Computed values

| compound | functional | Froehlich coupling parameter of the electron polaron | polaron binding energy E_pol (electron) [meV] | electron-polaron mass m_pol [m₀] | Fröhlich polaron coupling constant for holes | hole polaron binding energy [meV] | average LO phonon energy [meV] |
|---|---|---|---|---|---|---|---|
| monoclinic yttrium oxyhydroxide | r2SCAN meta-GGA | 2.42 | 161 | 0.83 | 4.68 | 324 | 64 |